At the PET-OMAD-S (machine-learned potential) level, ordered Ti3Te0.5S0.5 [C2/m, monoclinic] (m/n superlattice, m = 2, n = 2) shows a Hill shear modulus of 49.31 GPa, a Young's modulus (Voigt–Reuss–Hill average) of 130.8 GPa, a Poisson's ratio (Hill) of 0.327, a vL (polycrystal) of 5.810 km/s, a polycrystalline shear wave velocity of 2.947 km/s and a θD from elastic constants of 387.6 K.
According to PET-OMat-S (machine-learned potential), Mn4BC [Pbcm, orthorhombic] (m/n superlattice, m = 2, n = 2) has a Hill shear modulus of 105.1 GPa, a Young's modulus (Voigt–Reuss–Hill average) of 276.3 GPa, a Poisson's ratio (Hill) of 0.315, a vL (polycrystal) of 7.099 km/s, a polycrystalline shear wave velocity of 3.689 km/s and a θD from elastic constants of 597.7 K.
At the PET-MAD-S 1.6 (machine-learned potential) level, NaPoSe2 [I41/amd] shows a Hill shear modulus of 20.58 GPa, a Young's modulus (Voigt–Reuss–Hill average) of 52.92 GPa, a single-crystal elastic constant C11 of 104.3 GPa, a single-crystal elastic constant C12 of 21.04 GPa, a single-crystal elastic constant C13 of 12.35 GPa and a single-crystal elastic constant C33 of 75.93 GPa.
At the PET-OMAD-S (machine-learned potential) level, Ag2SnAsSe4 [P1, triclinic] shows a Hill shear modulus of 18.07 GPa, a Young's modulus (Voigt–Reuss–Hill average) of 47.87 GPa, a Poisson's ratio (Hill) of 0.324, a vL (polycrystal) of 3.164 km/s, a polycrystalline shear wave velocity of 1.613 km/s and a θD from elastic constants of 193.0 K.
According to PET-OMat-S (machine-learned potential), TaTiNb4Mo6 [Cmmm] (1 + 1 superlattice) has a Hill shear modulus of 42.95 GPa, a Young's modulus (Voigt–Reuss–Hill average) of 120.4 GPa, a Poisson's ratio (Hill) of 0.402, a vL (polycrystal) of 5.183 km/s, a polycrystalline shear wave velocity of 2.102 km/s and a θD from elastic constants of 277.0 K.
At the PET-OMat-S (machine-learned potential) level, HfZrW2Si2 [Fmm2, orthorhombic] shows a Hill shear modulus of 104.8 GPa, a Young's modulus (Voigt–Reuss–Hill average) of 265.3 GPa, a maximum phonon frequency at Γ (simulation cell) of 430.9 cm^-1, a Poisson's ratio (Hill) of 0.266, a vL (polycrystal) of 5.288 km/s and a polycrystalline shear wave velocity of 2.987 km/s.
At the PET-OMat-S (machine-learned potential) level, Rb2MnBr2Cl2 [Cmm2, orthorhombic] (m/n superlattice, m = 2, n = 2) (remark: not the ground state) shows a Hill shear modulus of 7.48 GPa, a Young's modulus (Voigt–Reuss–Hill average) of 19.49 GPa, a Poisson's ratio (Hill) of 0.303, a vL (polycrystal) of 2.851 km/s, a polycrystalline shear wave velocity of 1.516 km/s and a θD from elastic constants of 156.8 K.
At the MACE-MPA-0 (machine-learned potential) level, ordered MoAs0.5P0.5 [Pmm2, orthorhombic] (m/n superlattice, m = 1, n = 1) shows a Hill shear modulus of 122.5 GPa, a Young's modulus (Voigt–Reuss–Hill average) of 308.4 GPa, a Poisson's ratio (Hill) of 0.258, a vL (polycrystal) of 6.751 km/s, a polycrystalline shear wave velocity of 3.854 km/s and a θD from elastic constants of 517.2 K.
According to PET-OMat-S (machine-learned potential), TiNiPt2AlGa [Pmm2, orthorhombic] (m/n superlattice, m = 1, n = 1) has a Hill shear modulus of 51.18 GPa, a Young's modulus (Voigt–Reuss–Hill average) of 139.1 GPa, a Poisson's ratio (Hill) of 0.359, a vL (polycrystal) of 4.527 km/s, a polycrystalline shear wave velocity of 2.124 km/s and a θD from elastic constants of 292.1 K.
At the MACE-MPA-0 (machine-learned potential) level, Ti4IrCu [P4/mmm, tetragonal] shows a Hill shear modulus of 66.37 GPa, a Young's modulus (Voigt–Reuss–Hill average) of 174.7 GPa, a single-crystal elastic constant C11 of 242.7 GPa, a single-crystal elastic constant C12 of 121.8 GPa, a single-crystal elastic constant C13 of 126.4 GPa and a single-crystal elastic constant C33 of 195.2 GPa.
According to PET-OMat-S (machine-learned potential), LiCuAl2Se2S2 [C2, monoclinic] (m/n superlattice, m = 1, n = 1) has a Hill shear modulus of 26.23 GPa, a Young's modulus (Voigt–Reuss–Hill average) of 68.08 GPa, a maximum phonon frequency at Γ (simulation cell) of 411.1 cm^-1, a Poisson's ratio (Hill) of 0.297, a vL (polycrystal) of 5.143 km/s and a polycrystalline shear wave velocity of 2.761 km/s.
According to MACE-MPA-0 (machine-learned potential), SrEuCa2Mg2P2As2 [Cm] (1 + 1 superlattice) has a Hill shear modulus of 29.18 GPa, a Young's modulus (Voigt–Reuss–Hill average) of 72.49 GPa, a maximum phonon frequency at Γ (simulation cell) of 306.9 cm^-1, a Poisson's ratio (Hill) of 0.242, a vL (polycrystal) of 4.771 km/s and a polycrystalline shear wave velocity of 2.782 km/s.
At the GAM level, ordered PbSe0.5S0.5 [P4/mmm, tetragonal] (m/n superlattice, m = 1, n = 1) shows a Hill shear modulus of 25.74 GPa, a Young's modulus (Voigt–Reuss–Hill average) of 64.15 GPa, a Poisson's ratio (Hill) of 0.246, a vL (polycrystal) of 3.276 km/s, a polycrystalline shear wave velocity of 1.901 km/s and a θD from elastic constants of 200.7 K.
According to PET-OMat-S (machine-learned potential), Ti4InPb [C2/m, monoclinic] (m/n superlattice, m = 2, n = 2) has a Hill shear modulus of 36.78 GPa, a Young's modulus (Voigt–Reuss–Hill average) of 98.03 GPa, a Poisson's ratio (Hill) of 0.333, a vL (polycrystal) of 4.431 km/s, a polycrystalline shear wave velocity of 2.219 km/s and a θD from elastic constants of 277.6 K.
According to MACE-MPA-0 (machine-learned potential), SmCoGe [P4/nmm] has a Hill shear modulus of 43.04 GPa, a Young's modulus (Voigt–Reuss–Hill average) of 108.9 GPa, a single-crystal elastic constant C11 of 154.3 GPa, a single-crystal elastic constant C12 of 40.22 GPa, a single-crystal elastic constant C13 of 56.14 GPa and a single-crystal elastic constant C33 of 95.05 GPa.
At the DFT-r2SCAN level, CeSnO4 [R-3m, rhombohedral] (m/n superlattice, m = 1, n = 1) shows a Hill shear modulus of 63.51 GPa, a Young's modulus (Voigt–Reuss–Hill average) of 172.5 GPa, a Poisson's ratio (Hill) of 0.358, a vL (polycrystal) of 6.264 km/s, a polycrystalline shear wave velocity of 2.944 km/s and a θD from elastic constants of 428.6 K.
According to MACE-MPA-0 (machine-learned potential), TiNbCoNiCu2 [P3m1, trigonal] (m/n superlattice, m = 1, n = 1) has a Hill shear modulus of 41.40 GPa, a Young's modulus (Voigt–Reuss–Hill average) of 114.5 GPa, a maximum phonon frequency at Γ (simulation cell) of 275.8 cm^-1, a Poisson's ratio (Hill) of 0.383, a vL (polycrystal) of 5.210 km/s and a polycrystalline shear wave velocity of 2.268 km/s.
According to SevenNet-l3i5 (machine-learned potential), TaNbV4 [F-43m] has a Hill shear modulus of 31.93 GPa, a Young's modulus (Voigt–Reuss–Hill average) of 90.91 GPa, a single-crystal elastic constant C11 of 232.3 GPa, a single-crystal elastic constant C12 of 182.1 GPa, a single-crystal elastic constant C44 of 37.48 GPa and a maximum phonon frequency at Γ (simulation cell) of 305.8 cm^-1.
According to PET-OMat-S (machine-learned potential), Cu3Ni3C2 [R-3, rhombohedral] (m/n superlattice, m = 2, n = 2) has a Hill shear modulus of 49.46 GPa, a Young's modulus (Voigt–Reuss–Hill average) of 133.3 GPa, a Poisson's ratio (Hill) of 0.348, a vL (polycrystal) of 5.223 km/s, a polycrystalline shear wave velocity of 2.523 km/s and a θD from elastic constants of 386.3 K.
At the DFT-PBEsol level, MgZnC [R-3m, rhombohedral] (m/n superlattice, m = 4, n = 4) shows a Hill shear modulus of 81.76 GPa, a Young's modulus (Voigt–Reuss–Hill average) of 198.5 GPa, a Poisson's ratio (Hill) of 0.214, a vL (polycrystal) of 6.983 km/s, a polycrystalline shear wave velocity of 4.213 km/s and a θD from elastic constants of 602.1 K.
At the PET-OMat-S (machine-learned potential) level, Hf2Ti2In [Pmmm, orthorhombic] (m/n superlattice, m = 1, n = 1) shows a Hill shear modulus of 38.09 GPa, a Young's modulus (Voigt–Reuss–Hill average) of 101.2 GPa, a Poisson's ratio (Hill) of 0.328, a vL (polycrystal) of 4.000 km/s, a polycrystalline shear wave velocity of 2.024 km/s and a θD from elastic constants of 247.7 K.
At the PET-OMat-S (machine-learned potential) level, ScNbCN [P-3m1] (4 + 4 superlattice) shows a Hill shear modulus of 145.4 GPa, a Young's modulus (Voigt–Reuss–Hill average) of 359.7 GPa, a Poisson's ratio (Hill) of 0.237, a vL (polycrystal) of 8.432 km/s, a polycrystalline shear wave velocity of 4.951 km/s and a θD from elastic constants of 724.6 K.
At the MACE-MPA-0 (machine-learned potential) level, Hf3Nb3Si2 [R-3, rhombohedral] (m/n superlattice, m = 2, n = 2) shows a Hill shear modulus of 79.16 GPa, a Young's modulus (Voigt–Reuss–Hill average) of 204.3 GPa, a Poisson's ratio (Hill) of 0.290, a vL (polycrystal) of 5.118 km/s, a polycrystalline shear wave velocity of 2.781 km/s and a θD from elastic constants of 354.8 K.
According to EAM (force field), PtAuAg2 [R3m, rhombohedral] has a Hill shear modulus of 35.26 GPa, a Young's modulus (Voigt–Reuss–Hill average) of 97.16 GPa, a single-crystal elastic constant C11 of 208.2 GPa, a single-crystal elastic constant C12 of 119.5 GPa, a single-crystal elastic constant C13 of 94.49 GPa and a single-crystal elastic constant C33 of 172.2 GPa.